Calculations on B3 MgSe (+1.2% isotropic strain within the (001) plane) with HSE06 yield a computed Eg (direct) of 3.559 eV. Experiment gives unstrained MgSe (zinc blende, F-43m) a band gap of 4.05 eV (300 K). With PBEsol, we obtain for LaZnGa₂ (R-3m, No. 166) (at the lattice parameters of LaAuGa₂) a basal-plane ρλ of 20.39 10⁻¹⁶ Ω m² and a c-axis resistivity–mean free path product of 17.29 10⁻¹⁶ Ω m².